Computed values

## clean Co(0001), Sn atom (bonded to 3 Co of the surface) of reacted SnCl4 (split into Sn (on Co) and 4 × Cl (on Co)), 1.19 nm⁻² coverage
r2SCAN ΔSCF on r2SCAN+rVV10 geometries results
remark: its lab check passed, but had no case like this; its calibration, in a metal, may not carry over; other products may be lower
Sn 3d5/2 BE (vs. E_F, one-point calibration to experiment): 484.70 eV

## hydroxylated wurtzite ZnO(0001) with a bridging OH density of 5.6 × 10¹⁴ cm⁻², Sn atom (in I3Sn; bonded to 3 I, and to 2 O of the surface) of the adsorbed product of the step O-H* + SnI4 → O-SnI3* + HI, 0.92 nm⁻² coverage
HSE06 ΔSCF on r2SCAN+rVV10 geometries results
remark: its lab check passed, but had no case like this; the slab has an unscreened polarization field; the slab's own field lowers the top's lines by roughly 0.2 eV against the substrate's; its calibration, in a metal, may not carry over; the product may have lower forms; less sure, as electrons probably drifted into a level that the hole pulls down
Sn 3d5/2 core ionization energy (relative to the vacuum level of the surface with no adsorbate, calibrated using one experimental peak): 490.57 eV

## AlN(10-10), with one NH2 on each top Al and one H on each top N, Sn atom (in C6H18N3Sn; bonded to 3 N, and to 2 N of the surface) of the adsorbed product of the step N-H* + Sn(NMe2)4 → N-Sn(NMe2)3* + HNMe2, coverage 1.08 per nm²
PBEsol ΔSCF on r2SCAN+rVV10 geometries results
remark: its lab check passed, but had no case like this; its calibration, in a metal, may not carry over; the product may have lower forms
Sn 3d5/2 core ionization energy (relative to the vacuum level of the surface with no adsorbate, calibrated using one experimental peak): 489.58 eV